Relaxed structures from a DFT study of the aqueous half-reaction [PtCl2(OH)2(H2O)2] + 2 e⁻ ⇌ [PtCl2(OH)2]²⁻ + 2 H2O

They can include metastable forms and fragments. Learned potentials proposed many of the starting structures.

A dissolved species (2 Cl, 2 H, 2 O and 1 Pt atoms, charge -2, singlet), relaxed in B3LYP-D4 in a continuum of water:
7
pbc="F F F"
Pt 0.077 -0.232 0.091
Cl -0.527 -1.474 2.013
Cl 1.614 -1.837 -0.726
O 0.499 0.943 -1.518
O -1.211 1.234 0.674
H 1.151 0.447 -2.037
H -1.603 0.921 1.503

A dissolved species (2 Cl, 2 H, 2 O and 1 Pt atoms, charge -2, singlet), relaxed in B3LYP-D4 in a continuum of water:
7
pbc="F F F"
Pt -0.002 0 -0.004
Cl 0.796 2.217 0.002
Cl -0.8 -2.216 -0.013
O -1.733 0.57 0.935
O 1.729 -0.569 -0.94
H -2.241 -0.248 1.04
H 2.25 0.245 -1.02

A dissolved species (2 Cl, 2 H, 2 O and 1 Pt atoms, charge -2, singlet), relaxed in B3LYP-D4 in a continuum of water:
7
pbc="F F F"
Pt 0.23 0.06 0.102
Cl 2.33 0.611 1.037
Cl -1.857 -0.487 -0.828
O 0.809 0.91 -1.671
O -0.331 -0.783 1.885
H -1.233 -1.106 1.74
H 0.052 0.796 -2.265

A dissolved species with 12 outer waters (2 Cl, 26 H, 14 O and 1 Pt atoms, charge -2, singlet), relaxed in B3LYP-D4 in a continuum of water:
43
pbc="F F F"
Pt 0.961 0.442 0.069
Cl 2.749 1.955 -0.169
Cl 1.36 0.147 2.382
O -0.646 -0.82 0.134
O 0.52 0.725 -1.898
H -0.688 -1.258 1.004
H 1.137 1.4 -2.221
O 0.939 -1.473 -3.334
H 0.394 -2.113 -2.827
H 0.788 -0.619 -2.833
O -0.982 2.565 2.318
H -0.462 3.186 1.758
H -0.348 1.849 2.506
O -1.145 4.502 -1.583
H -0.534 4.429 -0.821
H -1.445 3.575 -1.739
O -3.505 -0.554 2.749
H -3.262 0.045 1.997
H -3.659 0.038 3.501
O -1.099 -1.945 2.842
H -1.946 -1.441 2.893
H -0.405 -1.294 3.05
O 2.047 -3.779 -0.551
H 2.598 -3.236 -1.161
H 1.123 -3.57 -0.823
O -0.452 -2.928 -1.408
H -0.58 -2.111 -0.826
H -1.29 -3.412 -1.391
O 2.466 -2.934 2.035
H 2.298 -3.203 1.099
H 2.144 -2.017 2.093
O -1.927 1.864 -1.965
H -2.291 1.619 -1.088
H -1.03 1.428 -1.973
O 3.387 -2.113 -2.35
H 2.529 -1.863 -2.79
H 3.889 -2.591 -3.026
O -2.574 0.965 0.657
H -2.07 1.613 1.203
H -1.883 0.279 0.424
O 0.577 4.158 0.643
H 1.308 3.55 0.396
H 1.01 4.939 1.022

A dissolved species with 12 outer waters (2 Cl, 26 H, 14 O and 1 Pt atoms, charge -2, singlet), relaxed in B3LYP-D4 in a continuum of water:
43
pbc="F F F"
Pt 1.701 -0.223 1.224
Cl 3.09 1.688 1.159
Cl 3.389 -1.676 1.984
O 0.435 -1.813 1.203
O 0.147 0.938 0.584
H 0.93 -2.568 1.557
H 0.523 1.754 0.218
O 2.541 1.42 -1.994
H 3.306 1.689 -2.525
H 2.844 1.478 -1.063
O -2.305 -3.923 -0.152
H -2.326 -3.411 0.684
H -1.637 -3.438 -0.683
O -2.084 -2.116 2.071
H -2.638 -1.443 1.608
H -1.152 -1.945 1.761
O -0.305 -2.252 -1.323
H -0.87 -1.452 -1.431
H 0.034 -2.14 -0.388
O 1.999 -1.319 -2.646
H 1.19 -1.625 -2.177
H 2.13 -0.391 -2.366
O -1.678 -0.401 4.286
H -1.846 -1.09 3.606
H -1.54 0.413 3.747
O -1.712 2.083 -3.079
H -0.931 2.573 -2.716
H -2.459 2.694 -2.98
O -1.285 1.815 2.642
H -2.128 2.109 2.265
H -0.752 1.482 1.859
O 0.482 3.254 -1.951
H 1.24 2.624 -2.012
H 0.799 4.071 -2.365
O -1.698 0.115 -1.126
H -1.764 0.794 -1.837
H -0.975 0.441 -0.509
O 5.528 -0.219 0.061
H 5.023 -0.873 0.584
H 5.02 0.596 0.227
O -3.633 -0.236 0.726
H -2.983 -0.042 0
H -3.647 0.566 1.268
